First-principles data

We ran r²SCAN on a (11-20) film of ScInAl (film thickness ~14 Å) and found that its density of states within about 0.2 eV of the Fermi level is 0.452 states/eV per atom.

When a (001)-oriented Fe₃Ni₂ surface (space group Pmna) (film 11.3 angstroms in thickness) is calculated with LDA, the net moment is 1.86 μB per atom.